DFT results

According to DFT-r2SCAN, tetragonal Ca2YIn9 (P4/mmm) has a bulk modulus of 47 GPa.
At the DFT-r2SCAN level, orthorhombic MnCo5Al6 (Cmmm) shows a bulk modulus of 162 GPa.
According to r2SCAN+rVV10, tetragonal ordered SrSe0.5S0.5 (P4/mmm) has a bulk modulus of 50 GPa.
At the r2SCAN+rVV10 level, trigonal CuPd2Te6 (P-31m) shows a bulk modulus of 67 GPa.
According to DFT-r2SCAN, tetragonal ZrPt2Au (I4/mmm) has a bulk modulus of 213 GPa.
At the DFT-r2SCAN level, tetragonal LaPd2GaGe (P4/nmm) shows a bulk modulus of 113 GPa.
At the DFT-r2SCAN level, CaBe2Ge2-type HoIr2Si2 shows a bulk modulus of 198 GPa.
At the DFT-r2SCAN level, monoclinic Ba3AlSn3 (C2/m) shows a bulk modulus of 31 GPa.